We ran r²SCAN on a B_Si center in sinoite (Si2N2O) (charge -1) and found that its Bader partial charge q on one nitrogen atom lying 3.3 Å from the defect center is -2.31 e, its Bader partial charge q on one oxygen atom lying 3.4 Å from the defect center is -1.64 e and its Bader partial charge q on one nitrogen atom lying 3.4 Å from the defect center is -2.31 e.
When a self-supporting film (orientation (111), thickness 3.07 nm) of CoSi2 [No. 225] (30 atomic layers, both faces Si-terminated and cut 0.77 Å above the next Co layer, with 8.2 H atoms/nm² adsorbed in an ordered layer on the top face) is calculated with r²SCAN (remark: not checked against measurements), the E_ads per H atom (vs. ½ H2, negative = exothermic, ZPE excluded) is -0.39 eV.
When the reaction O-H* + HfI4 → O-HfI3* + HI at a full inhibitor layer of trimethoxy(propyl)silane (bound by Si(nPr)(OMe)3 + H* → SiC5H13O2* + CH4O; 2.5 per nm²), less one molecule per cell, on amorphous HfO2 with 6.7 OH per 100 Å² of surface (1.19 nm² cell) is calculated with ωB97M-V//r²SCAN+rVV10 (remark: not checked against measurements; from a constrained structure, not a true saddle; one patch of a glass that a learned potential made; the constraint may raise the top; the true top may be higher), the ETS − E(separated reactants) is -0.31 eV, the ETS − EIS, with the adsorbed state as initial state (IS) is 1.41 eV and the transition-state destabilization by the inhibitor (positive if raised), inhibited minus uninhibited surface at their respective best sites is 1.94 eV.
When gaseous SO3⁺ (doublet, cation of: sulfur trioxide) is calculated with ωB97X-D3(BJ), the ω_harm (mode 1 of 6, numbered by increasing wavenumber) is 253 cm-1, the ω_harm (mode 2 of 6, numbered by increasing wavenumber) is 418 cm-1, the ω_harm (mode 3 of 6, numbered by increasing wavenumber) is 448 cm-1, the ω_harm (mode 4 of 6, numbered by increasing wavenumber) is 836 cm-1, the ω_harm (mode 5 of 6, numbered by increasing wavenumber) is 1233 cm-1 and the ω_harm (mode 6 of 6, numbered by increasing wavenumber) is 1536 cm-1.
We ran HSE06 on r²SCAN+rVV10 geometries on polar orthorhombic (Pca21) ZrO2 with Ce on 18.8% of the cation sites (stress-free, one quasi-random Zr26Ce6O64 cell, uniform polarization reversal with oxygen crossing the cation planes, through Pbcm) and found that its calculated band gap Eg (at the transition state) is 3.66 eV.
When the gas-phase formation of CuCl and SiH2ClI from CuI and SiH2Cl2 via ligand exchange is calculated with transition-state theory with Eckart tunneling on CCSD(T)//ωB97X-D3(BJ) (remark: not checked against measurements; its basis overbinds saddles with such heavy atoms, so the barrier is probably too low), the log10 of the high-pressure-limit rate constant (cm³ molecule⁻¹ s⁻¹) at 100 °C is -17.3, the log10 of the high-pressure-limit rate constant (cm³ molecule⁻¹ s⁻¹) at 200 °C is -15.6, the log10 of the high-pressure-limit rate constant (cm³ molecule⁻¹ s⁻¹) at 300 °C is -14.6 and the log10 of the high-pressure-limit rate constant (cm³ molecule⁻¹ s⁻¹) at 400 °C is -14.2.
We ran LDA on In-substituted polar orthorhombic HfO2 with In on 18.8% of cation sites and 4.69% of the O sites vacant to compensate it (stress-free, one quasi-random Hf26In6O61 cell, uniform polarization reversal with the polar and spacer layers swapping roles) (remark: not checked against measurements) and found that its ferroelectric switching barrier is 51.6 meV per formula unit, its energy of the polarization-reversed state with respect to the starting state, for a fixed dopant arrangement is 44.6 meV per formula unit and its ferroelectric polarization Ps along c, half of the total reversal 2P_s is 44.0 μC cm⁻².
When gadolinium-doped wurtzite AlN (33.3% of cation sites) ((0001) film at +2% biaxial strain, one quasi-random Al32Gd16N48 cell, lowest unconstrained path found for polarization reversal in 48 formula units) is calculated with r²SCAN+rVV10 (remark: 4f levels left out), the transition-state cell volume normalized per cation site is 26.53 Å³, the saddle-point c/a ratio is 1.536 and the calculated band gap Eg (at the transition state) is 2.68 eV.
We ran ωB97X-D3(BJ) on the protolytic ligand substitution of TaF5(g) with HN(CH3)2(g) that produces Ta(N(CH3)2)F4(g) and releases HF(g) and found that its r(Ta–F) of the reacting bond in the first reactant is 1.85 Å, its Ta-F Mayer BO (reacting bond, reactant 1) is 1.07, its q(Ta) (Hirshfeld, reactant 1) is 1.04 e, its bond distance d(H–N) (reactant 2, reacting bond) is 1.01 Å and its Mayer bond order of the reacting H-N bond in the second reactant is 0.98.
When YPd3S4 [No. 223] (r2SCAN structure) is calculated with r²SCAN + spin-orbit coupling + Boltzmann transport with a constant mean free path (remark: not checked against measurements), the relative resistivity change in a transverse magnetic field (orbital effect, averaged over three axes, B times mean free path of 100 T nm) is 2.5 %, the relative resistivity change in a transverse magnetic field (orbital effect, averaged over three axes, B times mean free path of 1000 T nm) is 70 %, the orbital Δρ∥/ρ0 averaged over three axes at Bℓ = 100 T·nm is 1.2 % and the orbital Δρ∥/ρ0 averaged over three axes at Bℓ = 1000 T·nm is 15 %.
We ran PW6B95-D3(BJ)//ωB97X-D3(BJ) (ωB97X-V for some structures) on the Ru(C6H6)···SiH2Cl2 precursor complex on the gas-phase oxidative-addition pathway to RuH(SiHCl2)(C6H6) (triplet) (remark: not checked against measurements) and found that its relative enthalpy ΔH at 298 K (isolated reactants taken as zero) is -15.1 kJ mol⁻¹.
When the reaction Zn* + 2 F* + pyridine(g) → Zn vacancy + ZnF2(py)(g) (py = pyridine) at a top Zn atom (originally bonded to 5 F) on ZnF2(110) (1.65 nm² cell) is calculated with r²SCAN+rVV10 (remark: not checked against measurements), the energy change of the overall reaction per etched atom is 2.83 eV.
We ran ωB97M-V//ωB97X-D3(BJ) on gaseous WCl3(NH2) (name: amidotrichlorotungsten) and found that its change in cation energy upon geometry optimization from the neutral structure is -0.41 eV and its ΔE_relax (anion, neutral geometry → anion geometry) is -0.89 eV.
When N on O's site next to N on O's site in beta-Ga2O3 [C2/m] (in its lowest form at each charge) is calculated with DD-r²SCAN (remark: the pair may not be bound; not checked against measurements), the relaxation volume (charge state -2, electron reservoir at the VBM) is 7.9 Å³, the defect relaxation volume in charge state -2 at EF = E_CBM is -6.5 Å³, the linear strain dependence of the formation energy under in-plane biaxial tension on (001), defect charge -2, Fermi level pinned at the valence band edge is -162 meV/% and the strain coefficient of the formation energy for uniaxial stress along [100], tension positive, charge state q = -2, EF = VBM is -58 meV/%.
We ran HSE06-D3(BJ)//r²SCAN+rVV10 on the reaction N-H* + GeH4 → N-GeH3* + H2 on non-crystalline Si3N4 with 4.3 surface NH2 and 4.3 surface NH per square nanometer (1.16 nm² cell) (remark: not checked against measurements; its edge-sharing tetrahedra may be unusually reactive; one patch of a glass that a learned potential made; the slab has a lower form) and found that its reaction energy with the products still adsorbed, referenced to the separated reactants is -0.18 eV, its reaction energy between isolated reactants and isolated products is -0.04 eV and its desorption energy of the gaseous by-product is 0.13 eV.
We ran HSE on a B_i center in bixbyite In2O3 [No. 206] (in the lowest form on its migration path) (remark: a rival form or path lies close; not checked against measurements) and found that its relaxation volume (charge state +3, electron reservoir at the VBM) is 15.6 Å³ and its defect relaxation volume in charge state +3 at EF = E_CBM is 33.4 Å³.
When lanthanum-doped wurtzite GaN (8.33% of cation sites) ((0001) film at -1% biaxial strain, one quasi-random Ga44La4N48 cell, uniform polarization reversal through the layered hexagonal structure) is calculated with r²SCAN+rVV10, the mean anion displacement between the two polarization states, relative to the cations is 1.312 Å and the mean effective charge of an anion over its switching displacement is -2.94 e.
We ran PBEsol ΔSCF on r²SCAN+rVV10 geometries on a surface Mo atom (bonded to 2 O and 10 Mo, and to Cl of the adsorbate; 1.1 Å below the adsorbate-free surface's top heavy atom; one of 2 alike) beside reacted Cl2 (split into 2 × Cl (on Mo)) on O-covered Mo(110) (0.50 ML, threefold sites, 2×1) (coverage 0.89 per nm²) (remark: other products may be lower) and found that its EB(Mo 3d5/2) (EF = 0, calibrated to one experimental line) is 228.30 eV and its ΔEB(Mo 3d5/2) relative to the substrate line is 0.40 eV.
When a Zn atom (bonded to 4 O; 3.42 Å from the defect) at an O vacancy holding one H (charge -1; as H on metal; the missing O was bonded to 1 Ga and 2 Zn; nearest metals Ga at 1.6 Å, Zn at 2.4 Å, Zn at 2.8 Å, Zn at 3.3 Å and Ga at 3.3 Å) in amorphous InGaZnO4 of low density (5.53 g/cm³) is calculated with r²SCAN (remark: such values missed their lab check; a learned potential made the glass; metals trap two of the electrons, and in HSE06 such forms are almost never as stable as charge +1), the ⁶⁷Zn NMR quadrupolar coupling parameter C_Q is 29.1 MHz and the EFG asymmetry parameter η is 0.12.
When YNiGe3 [Cmmm] (r2SCAN structure, axes a < c < b) is calculated with GGA-PBEsol, the average Fermi velocity is 6.93 ×10⁵ m/s.
We ran ωB97M-V//r²SCAN+rVV10 on the reaction O-H* + BCl3 → O-BCl2* + HCl (first ligand exchange) on hydroxylated α-Al2O3 substrate, (0001) face, bridging OH site density 15.3 nm⁻² (1.37 nm² cell) (remark: r2SCAN+rVV10 missed its lab check on barriers; other bonds change too) and found that its reverse activation energy from the adsorbed products is 0.22 eV and its ΔE‡_overall, largest rise from any state to a subsequent one, desorption step included is 0.75 eV.
When gaseous Ir(SiH3)(CO)4 (name: tetracarbonyl(silyl)iridium) is calculated with ωB97M-V without VV10//ωB97X-D3(BJ), the electric dipole moment is 1.40 D.
We ran GGA-PBEsol on phosphorus-substituted AlN in the wurtzite structure at an anion-site concentration of 4.17% (stress-free, Al48P2N46 cell, single domain) (remark: the same calculation in r2SCAN+rVV10 missed its lab check) and found that its piezoelectric tensor component d33 is 6.0 pm/V, its piezoelectric tensor component d31 is -2.4 pm/V, its piezoelectric tensor component d15 is -3.1 pm/V and its effective thin-film piezoelectric constant d33,f, clamped in plane, along c is 4.61 pm/V.
We ran scalar-relativistic r²SCAN on an isolated pair of neutral Ru and Sn atoms (lowest electronic state found) and found that its energy of the next electron configuration found above the lowest at 1.2 Å separation is 0.07 eV, its energy of the next electron configuration found above the lowest at 1.3 Å separation is 0.46 eV, its energy of the next electron configuration found above the lowest at 1.4 Å separation is 0.54 eV, its energy of the next electron configuration found above the lowest at 1.5 Å separation is 0.33 eV, its energy of the next electron configuration found above the lowest at 1.6 Å separation is 0.04 eV and its energy of the next electron configuration found above the lowest at 1.8 Å separation is 0.22 eV.